At the PBE level, ordered Be₄CuMg₀.₅Cd₀.₅ (P4̄m2, no. 115) (1/1 superlattice) (remark: doubtful) shows an average DOS within approximately ±0.4 eV of the Fermi level of 0.190 states/eV per atom.
According to SCAN, PtPdSi₂ (Pmc2₁, no. 26) has an average DOS within approximately ±0.4 eV of the Fermi level of 0.247 states/eV per atom.
At the WC level, PdPtBiSn (P3m1) (1 + 1 superlattice) shows an average DOS within approximately ±0.4 eV of the Fermi level of 0.465 states/eV per atom.
At the r2SCAN level, Cu₃Se₂ (P4mm, no. 99) shows an average DOS within approximately ±0.4 eV of the Fermi level of 0.466 states/eV per atom.
At the LDA level, WVSeSTe₂ (P3m1, no. 156) (1/1 superlattice) shows an average DOS within approximately ±0.4 eV of the Fermi level of 0.413 states/eV per atom, a near-EF spin polarization of -13.60 % and a highest spin magnetic moment among all atomic sites of 0.561 Bohr magnetons.
According to PBEsol, AlGaCO (R3m, no. 160) (2/2 superlattice) (remark: doubtful) has an average DOS within approximately ±0.4 eV of the Fermi level of 0.104 states/eV per atom.
At the PW91 level, Fe₂Co₂PdPtNi₂ (Pmmm, no. 47) (1/1 superlattice) shows an average DOS within approximately ±0.4 eV of the Fermi level of 0.791 states/eV per atom, a near-EF spin polarization of -46.78 % and a highest spin magnetic moment among all atomic sites of 2.884 Bohr magnetons.
According to WC, YIrMg (Imma, no. 74) has an average DOS within approximately ±0.4 eV of the Fermi level of 0.582 states/eV per atom.
According to PBE, MoGeSi (I4mm) has an average DOS within approximately ±0.4 eV of the Fermi level of 0.193 states/eV per atom.
According to PBEsol, ZrMoN2 (P-6m2) has an average DOS within approximately ±0.4 eV of the Fermi level of 0.431 states/eV per atom.
At the PBE level, LiAlPBr (P6₃mc, no. 186) shows an average DOS within approximately ±0.4 eV of the Fermi level of 0.348 states/eV per atom.
According to PBEsol, Ni₂MnFe (P6̄m2, no. 187) (4/4 superlattice) has an average DOS within approximately ±0.4 eV of the Fermi level of 1.321 states/eV per atom, a near-EF spin polarization of -10.53 % and a highest spin magnetic moment among all atomic sites of 2.305 Bohr magnetons.
At the PBEsol level, Ga₃AlN₂SbP (Cm, no. 8) (1/1 superlattice) shows an average DOS within approximately ±0.4 eV of the Fermi level of 0.194 states/eV per atom.
According to LDA, Ba₂Ag₂BiAs (P6̄m2, no. 187) (1/1 superlattice) has an average DOS within approximately ±0.4 eV of the Fermi level of 0.110 states/eV per atom.
According to PBE, LiAgF (P2/m, no. 10) (1/1 superlattice) has an average DOS within approximately ±0.4 eV of the Fermi level of 0.092 states/eV per atom.
According to PBEsol, Na₆ZnAlSn (Cm, no. 8) (1/1 superlattice) has an average DOS within approximately ±0.4 eV of the Fermi level of 0.355 states/eV per atom.
At the RPBE level, HfTaZr₂Nb₂N₆ (P3m1, no. 156) (1/1 superlattice) shows an average DOS within approximately ±0.4 eV of the Fermi level of 0.390 states/eV per atom.
At the PBE level, Zr2Ta2Si3Ge (Pm) shows an average DOS within approximately ±0.4 eV of the Fermi level of 0.488 states/eV per atom.
At the LDA level, HfTiCN (P6̄m2, no. 187) (2/2 superlattice) shows an average DOS within approximately ±0.4 eV of the Fermi level of 0.262 states/eV per atom.
At the PBEsol level, InAlPBi (P3m1, no. 156) shows an average DOS within approximately ±0.4 eV of the Fermi level of 0.267 states/eV per atom.
At the r²SCAN+D3(BJ) level, SnPbCSi (Pmm2, no. 25) (3/3 superlattice) shows an average DOS within approximately ±0.4 eV of the Fermi level of 0.157 states/eV per atom.
At the RPBE level, TiTaSiGe (Pmm2, no. 25) shows an average DOS within approximately ±0.4 eV of the Fermi level of 0.503 states/eV per atom.
At the PBE+SOC level, fcc iridium shows an average DOS within approximately ±0.4 eV of the Fermi level of 1.011 states/eV per atom.